{"compound": "KCs3H4O4", "space_group": "#1", "method": "r²SCAN+D3(BJ)", "remark": "doubtful: it includes the strain energy of another functional's geometry", "energy of mixing from KHO and CsHO in the Cmc21 structure [meV/atom]": 17.71}